With r2SCAN+rVV10, we obtain for a surface Ru atom (bonded to 2 H and 9 Ru, and to C of the adsorbate; 0.1 Å above the adsorbate-free surface's top heavy atom; one of 3 alike) beside intact adsorbed CF on Ru(0001) with 1 ML of H in fcc sites (surface coverage 0.99 nm⁻²) (remark: at best metastable, as a reacted form is lower; a bond of the surface opens) a shortest bond length Ru-H of 1.83 Å, a longest bond length Ru-H of 1.85 Å, a shortest bond length Ru-Ru of 2.63 Å, a longest bond length Ru-Ru of 2.75 Å and a bond length Ru-C (to the adsorbate) of 2.00 Å.